{"formula": "YTaP2Cl2", "sg": "P-6m2", "xc": "LDA (VWN)", "remark": "doubtful", "density of electronic states g(E) within roughly 0.2 eV on either side of the Fermi level [states/eV per atom]": 0.689}
{"formula": "Au", "lab value": "shear modulus = 28.5 GPa (polycrystal, hard-drawn), Young's modulus = 81 GPa (fcc, 293 K), C11 = 192.44 GPa (single crystal, 296.5 K), C12 = 157 GPa (fcc)", "xc": "PBEsol", "density of electronic states g(E) within roughly 0.2 eV on either side of the Fermi level [states/eV per atom]": 0.284, "mean Fermi speed [10⁵ m/s]": 13.38, "Voigt–Reuss–Hill shear modulus [GPa]": 23.67, "modulus of elasticity (Hill average) [GPa]": 67.95, "stiffness matrix element C11 [GPa]": 192.4, "stiffness matrix element C12 [GPa]": 166.0}
{"formula": "ZrTaSnSe₆", "sg": "P3m1", "case": "-0.5% uniaxial strain parallel to [112̄0]", "xc": "rev-vdW-DF2", "density of electronic states g(E) within roughly 0.2 eV on either side of the Fermi level [states/eV per atom]": 0.308, "strain energy [meV per atom]": 0.201, "stress along the uniaxial loading direction (positive for tension) [GPa]": -0.513}
{"formula": "T′-phase La₂CuO₄", "case": "+0.5% uniaxial strain parallel to [100]", "xc": "PBE+D3", "remark": "doubtful", "density of electronic states g(E) within roughly 0.2 eV on either side of the Fermi level [states/eV per atom]": 0.136}
{"formula": "TiNbRu4Al2", "sg": "R-3m", "case": "-1% biaxial strain in the (0001) plane", "xc": "r²SCAN+rVV10", "density of electronic states g(E) within roughly 0.2 eV on either side of the Fermi level [states/eV per atom]": 0.532}
{"formula": "Si₂CGe", "sg": "Pmn2₁", "case": "under +1.2% shear between [001] and [010]", "xc": "PBE+D3(BJ)", "density of electronic states g(E) within roughly 0.2 eV on either side of the Fermi level [states/eV per atom]": 0.128}
{"formula": "W₃GeSi₅", "sg": "Fmm2", "case": "at 8 GPa", "xc": "SCAN", "remark": "doubtful: the average over energy may be far from the value at the Fermi level itself, and can even change the other way", "density of electronic states g(E) within roughly 0.2 eV on either side of the Fermi level [states/eV per atom]": 0.065}
{"formula": "A15 Mo₃Ga", "xc": "PBE", "density of electronic states g(E) within roughly 0.2 eV on either side of the Fermi level [states/eV per atom]": 0.459}
{"formula": "Ni₃Ga₂Sb₂", "sg": "C2/m", "case": "+1.5% uniaxial strain parallel to [100]", "xc": "PBE", "density of electronic states g(E) within roughly 0.2 eV on either side of the Fermi level [states/eV per atom]": 0.463, "strain energy [meV per atom]": 1.263, "stress along the uniaxial loading direction (positive for tension) [GPa]": 1.682}
{"formula": "ordered W₀.₅Mo₀.₅N", "sg": "P6̄m2", "case": "-2% isotropic strain within the (0001) plane", "xc": "PBE", "density of electronic states g(E) within roughly 0.2 eV on either side of the Fermi level [states/eV per atom]": 0.553, "mean Fermi speed [10⁵ m/s]": 6.266, "strain energy [meV per atom]": 17.49, "average of the two in-plane principal stresses (tension taken as positive) [GPa]": -14.05}
{"formula": "CoPt₂Ni₃", "sg": "Cm", "xc": "PBEsol", "density of electronic states g(E) within roughly 0.2 eV on either side of the Fermi level [states/eV per atom]": 1.283, "DOS spin polarization near EF [%]": -67.09, "largest single-site spin moment (m_max) [Bohr magnetons]": 1.865}
{"formula": "ZrNbCN", "sg": "P4/mmm", "xc": "PBEsol", "density of electronic states g(E) within roughly 0.2 eV on either side of the Fermi level [states/eV per atom]": 0.356, "mean Fermi speed [10⁵ m/s]": 7.905}
{"formula": "MgY₆Ag", "sg": "P6̄m2", "xc": "PW91", "density of electronic states g(E) within roughly 0.2 eV on either side of the Fermi level [states/eV per atom]": 1.459}
{"formula": "AuPb2Sn2", "sg": "Aea2", "xc": "r2SCAN", "density of electronic states g(E) within roughly 0.2 eV on either side of the Fermi level [states/eV per atom]": 0.468}
{"formula": "W2CoB2", "sg": "Immm", "xc": "PBEsol", "density of electronic states g(E) within roughly 0.2 eV on either side of the Fermi level [states/eV per atom]": 0.477}
{"formula": "LaRu₂P₂", "sg": "I4/mmm", "xc": "r2SCAN", "density of electronic states g(E) within roughly 0.2 eV on either side of the Fermi level [states/eV per atom]": 0.455}